Formula; Space group; System; Method; Remark; ΔE_sub [eV]
Nb6RhAu; Pm-3; Hf substituting for Nb, 1 in 24; HSE; -; -0.3
SrCa7; Fm-3m; Na substituting for Sr, 1 in 4; r²SCAN; -; 0.2
Cd3HgSe4; Pmn21; Ga substituting for Hg, 1 in 4; GGA-PBEsol; -; -0.1
β-WSi2; -; La substitutional on W, on 1 of 9 sublattice sites; LDA; doubtful: it includes the strain energy of another functional's geometry; 3.7
orthorhombic Hf2Ti2Al3; Cmmm; Zr substitutional on Hf, on 1 of 8 sublattice sites; r²SCAN; -; 0.0
MgLaAg2; P63/mmc; Cd substituting for Ag, 1 in 16; GGA-PBEsol; -; 0.0
NaGaGeS4; I-4; Si substituting for Ge, 1 in 4; GGA-PBEsol; -; -1.0
cubic Ti4Co7Ge6; Im-3m; Zr substitutional on Ti, on 1 of 8 sublattice sites; r2SCAN+rVV10; -; -0.3
Sr4PBiO; I4mm; Sn substituting for Bi, 1 in 5; GGA-PBEsol; doubtful; 1.3
monoclinic CdSn5Te6; C2/m; Sb substitutional on Sn (site 1 of 3), on 1 of 15 sublattice sites; GGA-PBEsol; doubtful; 0.6
hexagonal RuB; P-6m2; Mg substitutional on Ru, on 1 of 18 sublattice sites; GGA-PBEsol; -; 2.5
orthorhombic Pd5Al3; Pbam; Pt substitutional on Pd (next to 5 Al and 7 Pd), on 1 of 20 sublattice sites; GGA-PBEsol; -; -0.1
orthorhombic Pd5Cu2Sb; Fmmm; Pb substitutional on Sb, on 1 of 4 sublattice sites; r2SCAN+SOC; doubtful: it includes the strain energy of another functional's geometry; 0.8
AsP; -; Zn substituting for As in a sheet, 1 in 16; PET-OMat-S (machine-learned potential); -; 0.4
L12 CrPt3; Pm-3m; Hf substitutional on Cr, on 1 of 8 sublattice sites; HSE; doubtful: it includes the strain energy of another functional's geometry; -4.1
rhombohedral Y4Cu2ZnGa; R-3m; Pb substitutional on Ga, on 1 of 4 sublattice sites; GGA-PBEsol; -; 0.3